Computed values

compound	symmetry	case	method	conduction band minimum below the vacuum level [eV]
PdPt2F9	C2	(101) surface, ending in PtF2 over F, from the bulk band edges	HSE06	7.53
Bi3AsS6	P21/m	(10-1) surface, ending in S over Bi, from the bulk band edges	r2SCAN+rVV10	5.01
tolovkite (IrSbS)	-	(111) surface, terminated by 3 S, with Sb beneath, from the bulk band edges	HSE06	4.34
TeSe2	R-3m	(10-110) surface, Se-terminated, with Se, Te and Se beneath, from the bulk band edges	HSE06	5.15